First-principles data

Calculations on Ag<sub>2</sub>CdSiS<sub>3</sub>Te (Cm) (+2.4% biaxial strain in the (001) plane) with HLE17 yield an electron effective mass of 0.23 electron masses.

Calculations on Ba<sub>3</sub>ZnN<sub>2</sub>O (P4/mmm) with optB88-vdW yield an electron effective mass of 0.53 electron masses.

With DFT-r2SCAN, we obtain for CsSrCO3F (P-6m2) (-3% biaxial strain in the (11-20) plane, other dimensions held) an electron effective mass of 0.53 electron masses.

With mBEEF, we obtain for Zr<sub>3</sub>S<sub>2</sub>Se<sub>4</sub> (P3m1) an electron effective mass of 0.59 electron masses.

With HSE06+D3, we obtain for C<sub>8</sub>H<sub>10</sub>N<sub>2</sub>O<sub>6</sub> (P1) (at 1.5 GPa) an electron effective mass of 3.73 electron masses.

With DFT (LDA), we obtain for OsO<sub>2</sub>F<sub>4</sub> (P6<sub>1</sub>) (+1.5% biaxial strain in the (0001) plane) an electron effective mass of 3.59 electron masses.

With rVV10, we obtain for C<sub>2</sub>H<sub>6</sub>Cd (P2<sub>1</sub>/c) (at 1 GPa) an electron effective mass of 0.73 electron masses.

With BEEF-vdW, we obtain for Li<sub>2</sub>Ba<sub>2</sub>AsBi (Amm2) an electron effective mass of 0.35 electron masses.

Calculations on C<sub>6</sub>H<sub>2</sub>Br<sub>2</sub>N<sub>2</sub>O (P2<sub>1</sub>2<sub>1</sub>2<sub>1</sub>) with SOGGA11 yield an electron effective mass of 5.64 electron masses.

Calculations on C<sub>6</sub>H<sub>2</sub>B<sub>2</sub>Cl<sub>2</sub>Se<sub>4</sub> (P-1) (at 2 GPa) with HSE06+D3 yield an electron effective mass of 1.15 electron masses.

Calculations on Sr2LuAsO6 (C2/m) with WC yield an electron effective mass of 0.38 electron masses.

Calculations on LuGaB<sub>2</sub>O<sub>6</sub> (R-3) (+3% biaxial strain in the (0001) plane) with rSCAN yield an electron effective mass of 0.56 electron masses.

With DFT-r2SCAN, we obtain for y-Y<sub>2</sub>Si<sub>2</sub>O<sub>7</sub> (+0.5% biaxial strain in the (010) plane) an electron effective mass of 0.49 electron masses.

Calculations on Ga<sub>3</sub>Se<sub>2</sub>S (P3m1) (+1.5% biaxial strain in the (0001) plane, other dimensions held) with PBEsol+D3(BJ) yield an electron effective mass of 0.12 electron masses.

Calculations on Au2ZnSiSe2Te2 (C2) with PBEsol+U yield an electron effective mass of 0.24 electron masses.

With DFT-HSE06, we obtain for SrBa<sub>2</sub>Te<sub>3</sub> (P-3m1) (on the lattice of SrPb2Te3) an electron effective mass of 0.31 electron masses.

Calculations on LuAgMo2O8 (P-3m1) (at 5 GPa) with DFT-r2SCAN yield an electron effective mass of 1.87 electron masses.

Calculations on delafossite CuInO2 (R-3m) with HISS yield an electron effective mass of 0.48 electron masses.

With DFT-r2SCAN, we obtain for Co<sub>4</sub>P<sub>6</sub>N<sub>12</sub>O (I-43m) (remark: not the ground state) an electron effective mass of 1.97 electron masses.

Calculations on C<sub>3</sub>H<sub>12</sub>GaN (R3m) (at 8 GPa) with r2SCAN+D3(BJ) (remark: doubtful) yield an electron effective mass of 1.54 electron masses.

With rVV10, we obtain for C<sub>2</sub>H<sub>6</sub>Hg<sub>2</sub>O<sub>6</sub>S<sub>2</sub> (C2/c) an electron effective mass of 0.61 electron masses.

With SCAN, we obtain for MgCdZn2O4 (R3m) (+3% biaxial strain in the (11-20) plane, other dimensions held) an electron effective mass of 0.19 electron masses.

Calculations on Mg<sub>2</sub>Zn<sub>5</sub>Se<sub>2</sub>Te<sub>5</sub> (R3m) (on the lattice of Mg2Cd5Se2Te5) with DFT-PBEsol yield an electron effective mass of 0.07 electron masses.

Calculations on delafossite InAgO<sub>2</sub> (+1.12% shear strain between [1-100] and [11-20]) with DFT-r2SCAN yield an electron effective mass of 0.32 electron masses.